r²SCAN predicts that KSeO2Cl (space group P21/m) has an electric field gradient (EFG) Vzz at chlorine nuclei of 14.0 ×10²¹ V/m², a Cl quadrupolar asymmetry parameter ηQ of 0.07, a magnitude of CQ(Cl) of 27.7 MHz, a highest zero-field quadrupole resonance frequency of the Cl nuclei of 13.9 MHz, an electric field gradient (EFG) Vzz at oxygen nuclei of 11.6 ×10²¹ V/m² and an O quadrupolar asymmetry parameter ηQ of 0.81.
r²SCAN gives CdHg4F12 (space group I4/mmm) a spectral reflectance R(λ) at 450 nm of 4 %, a spectral reflectance R(λ) at 550 nm of 8 %, a spectral reflectance R(λ) at 633 nm of 4 % and a spectral reflectance R(λ) at 650 nm of 4 %.